We ran DFT-r2SCAN on the 8 O atoms (those within 4 Å of the defect) at an O vacancy (charge 0; the missing O was bonded to 1 In and 1 Ga; nearest metals In at 1.6 Å, Ga at 1.6 Å, In at 3.2 Å, Zn at 3.6 Å and Ga at 3.8 Å) in amorphous InGaZnO4 of low density (4.75 g/cm³) (remark: not checked against measurements; a learned potential made the glass) and found that its site-averaged initial-state O 1s CLBE shift relative to the same sites without the defect is 0.00 eV.